First-principles data

Task: estimate the detailed balance with unit sticking on r²SCAN+rVV10//rev-vdW-DF2 result for Ni(iPr-amd)2 adsorbed on Si-terminated NiSi2(111) (iPr-amd: N,N'-diisopropylacetamidinate) (remark: the same calculation in rev-vdW-DF2 missed its lab check on binding energies).
Answer: log10(k$_{des}$/s⁻¹) at 200 °C -13.2, log10(k$_{des}$/s⁻¹) at 300 °C -7.1 and log10(k$_{des}$/s⁻¹) at 400 °C -2.9

Task: estimate the detailed balance with unit sticking on r²SCAN+rVV10//rev-vdW-DF2 result for Mo(N(CH3)2)4 adsorbed on Mo/Si-terminated tetragonal MoSi2(110) (remark: the same calculation in rev-vdW-DF2 missed its lab check on binding energies).
Answer: log10(k$_{des}$/s⁻¹) at 200 °C -21.7, log10(k$_{des}$/s⁻¹) at 300 °C -13.8 and log10(k$_{des}$/s⁻¹) at 400 °C -8.2

Task: estimate the detailed balance with unit sticking on r²SCAN+rVV10//rev-vdW-DF2 result for SiH$_4$(ads) on W(110) (remark: the same calculation in rev-vdW-DF2 missed its lab check on binding energies).
Answer: log10(k$_{des}$/s⁻¹) at 200 °C -17.7, log10(k$_{des}$/s⁻¹) at 300 °C -11.8 and log10(k$_{des}$/s⁻¹) at 400 °C -7.7

Q: What does detailed balance with unit sticking on r²SCAN+rVV10//rev-vdW-DF2 give for cyclo[CH2CH2CH2CHCH] adsorbed on Co/Si-terminated CoSi2(110) (remark: the same calculation in rev-vdW-DF2 missed its lab check on binding energies)?
A: The log10(k$_{des}$/s⁻¹) at 200 °C is 2.3, the log10(k$_{des}$/s⁻¹) at 300 °C is 5.0 and the log10(k$_{des}$/s⁻¹) at 400 °C is 6.9.